Simulation summary

At the r²SCAN+D3(BJ)-ATM level, a Cd$_{\mathrm{La}}$ center in delafossite LaCuO$_2$ (1/8 substitution) shows a cell spin magnetic moment of 1 Bohr magnetons and a largest atomic spin magnetic moment of 0.096 Bohr magnetons.

According to DFT (PBEsol), a F$_{\mathrm{i}}^{0}$ center in Ge$_3$Si$_3$N$_8$ in P$\bar{6}$ (28-atom host supercell) (remark: doubtful) has a cell spin magnetic moment of 0.192 Bohr magnetons and a largest atomic spin magnetic moment of 0.014 Bohr magnetons.

According to DFT (r2SCAN), a Co$_{\mathrm{Si}}$ center in pyrochlore indium pyrosilicate (1/8 substitution) has a cell spin magnetic moment of 1 Bohr magnetons and a largest atomic spin magnetic moment of 0.863 Bohr magnetons.

According to DFT (PBEsol), a Pd$_{\mathrm{Nb}}$ center in cubic double perovskite strontium aluminum niobate (1/4 substitution) (remark: doubtful: the moment doesn't fit the electron count, so bands are partly filled on this k-mesh) has a cell spin magnetic moment of 0.751 Bohr magnetons and a largest atomic spin magnetic moment of 0.137 Bohr magnetons.

At the r²SCAN+D3(BJ) level, Mn substituting for Ag in AgNCO in P21/m (1 in 8) shows a cell spin magnetic moment of 4 Bohr magnetons and a largest atomic spin magnetic moment of 3.631 Bohr magnetons.

According to optB88-vdW, a neutral Zr interstitial in SrZrO3 in C2/m (40-atom cell) (remark: doubtful: the moment doesn't fit the electron count, so bands are partly filled on this k-mesh) has a cell spin magnetic moment of 0.924 Bohr magnetons and a largest atomic spin magnetic moment of 0.358 Bohr magnetons.

At the hybrid DFT (HSE06) level, a Bi$_{\mathrm{Se}}$ center in Sr$_2$Mn$_2$OSe$_2$F$_2$ in I4/mmm (1/8 substitution) (remark: doubtful) shows a cell spin magnetic moment of 0.000 Bohr magnetons and a largest atomic spin magnetic moment of 4.462 Bohr magnetons.

At the DFT (PBEsol) level, a Ta$_{\mathrm{U}}$ center in η-uranic oxide (1/8 substitution) shows a cell spin magnetic moment of 1 Bohr magnetons and a largest atomic spin magnetic moment of 0.529 Bohr magnetons.

At the DFT-LDA level, a Mn$_{\mathrm{Fe}}$ center in FePS in P2$_1$/c (1/12 substitution) shows a cell spin magnetic moment of 0.993 Bohr magnetons and a largest atomic spin magnetic moment of 0.810 Bohr magnetons.

According to DFT (PBEsol), a Ni$_{\mathrm{Al}}$ center in orthorhombic perovskite scandium orthoaluminate (1/8 substitution) has a cell spin magnetic moment of 1 Bohr magnetons and a largest atomic spin magnetic moment of 0.729 Bohr magnetons.

According to DFT (PBEsol), C substituting for O (3-fold site) in GdTaO4 in P2/c (12.5% C) has a cell spin magnetic moment of 16 Bohr magnetons and a largest atomic spin magnetic moment of 6.893 Bohr magnetons.

At the TM level, a Ti$_{\mathrm{i}}^{0}$ center in hafnium titanate in Pnc2 (24-atom host supercell) (remark: doubtful) shows a cell spin magnetic moment of 0.484 Bohr magnetons and a largest atomic spin magnetic moment of 0.412 Bohr magnetons.